compound & symmetry & case & method & remark & result \\
\hline
L12 AgCu3 & Pm-3m & on the lattice of PdCu3 & DFT-r2SCAN & - & N(E) within ~0.2 eV of EF 0.315 states/eV per atom \\
Ni₂NbSi₂ & I4/mmm & - & r2SCAN+rVV10 & - & N(E) within ~0.2 eV of EF 0.545 states/eV per atom \\
WV₄Zr & F4̄3m & at a pressure of 9 GPa & OFR2 & - & N(E) within ~0.2 eV of EF 1.367 states/eV per atom \\
Ta₃ZrB₄ & Pmm2 & - & DFT-r2SCAN & - & N(E) within ~0.2 eV of EF 0.214 states/eV per atom \\
C54 TiGe₂ & Fddd & biaxially strained by +2% in the (100) plane & DFT-PBEsol & - & N(E) within ~0.2 eV of EF 0.392 states/eV per atom; E(ε) − E(0) 11.37 meV/atom; mean in-plane stress σ∥ (positive = tensile) 5.461 GPa \\
ordered YScSe₁.₅S₀.₅ & Pm & biaxially strained by -3% in the (001) plane & r2SCAN+rVV10 & - & N(E) within ~0.2 eV of EF 0.256 states/eV per atom; E(ε) − E(0) 18.62 meV/atom; mean in-plane stress σ∥ (positive = tensile) -4.757 GPa \\
Sn₂Co & Fm3̄m & biaxially strained by +1% in the (001) plane & r2SCAN+rVV10+SOC & - & N(E) within ~0.2 eV of EF 0.548 states/eV per atom; average vF 5.809 10⁵ m/s; E(ε) − E(0) 2.311 meV/atom; mean in-plane stress σ∥ (positive = tensile) 1.948 GPa \\
AlCoPtZr & F4̄3m & - & DFT-HSE06 & not the ground state & N(E) within ~0.2 eV of EF 0.104 states/eV per atom; spin polarization P close to the Fermi level 88.94 %; G_Hill 75.88 GPa; Hill Young's modulus EH 198.0 GPa; elastic tensor component C11 235.9 GPa; elastic tensor component C12 135.6 GPa \\
Al₂AgNiRu & I4mm & biaxially strained by +2.25% in the (001) plane & DFT-PBEsol & - & N(E) within ~0.2 eV of EF 0.426 states/eV per atom; Drude ħω_p (rms average over x, y and z) 4.830 eV; Drude ħω_p (ab-plane component) 5.045 eV; intraband plasma energy for polarisation parallel to the c axis 4.366 eV; ρ0λ averaged over transport directions 12.08 10⁻¹⁶ Ω m²; basal-plane ρλ 10.77 10⁻¹⁶ Ω m² \\
AlYAg & P6₃/mmc & lattice parameters set to MgYAl values & DFT-PBEsol & - & N(E) within ~0.2 eV of EF 0.665 states/eV per atom \\
NbSiSb & P4/nmm & - & DFT-r2SCAN & - & N(E) within ~0.2 eV of EF 0.157 states/eV per atom \\
GaRh₂CaSi & I4mm & at a pressure of 10 GPa & DFT-r2SCAN & - & N(E) within ~0.2 eV of EF 0.385 states/eV per atom \\
AlCu₄W & Cmmm & - & optB88-vdW & - & N(E) within ~0.2 eV of EF 0.488 states/eV per atom \\
VCu₂S₄ & P4̄2m & biaxially strained by +1.6% in the (001) plane & r2SCAN+rVV10 & - & N(E) within ~0.2 eV of EF 0.767 states/eV per atom \\
CdPb₂SSe₂ & I4mm & - & DFT-PBEsol & - & N(E) within ~0.2 eV of EF 0.074 states/eV per atom \\
Hf2CrAuC & P4/mmm & at 4 GPa & r2SCAN+rVV10 & - & N(E) within ~0.2 eV of EF 0.552 states/eV per atom \\